Computed values

With SevenNet-0 (machine-learned potential), we obtain for Ag3Zn3AlSn (Pm) a VRH shear modulus G of 10.96 GPa, a Young's modulus (Voigt–Reuss–Hill average) of 31.15 GPa, a Poisson's ratio (Voigt–Reuss–Hill average) of 0.421, a longitudinal wave speed cL in a polycrystal of 3.260 km s⁻¹, a S-wave velocity of the polycrystalline material of 1.203 km s⁻¹ and a θD^el of 154.5 K. With MACE-MPA-0 (machine-learned potential), we obtain for rhombohedral ordered Sc0.8In0.2N (R-3m, rhombohedral) a VRH shear modulus G of 127.4 GPa, a Young's modulus (Voigt–Reuss–Hill average) of 310.3 GPa, an elastic stiffness coefficient c11 of 391.4 GPa, an elastic stiffness coefficient c12 of 104.0 GPa, an elastic stiffness coefficient c13 of 82.12 GPa and an elastic stiffness coefficient c33 of 337.4 GPa.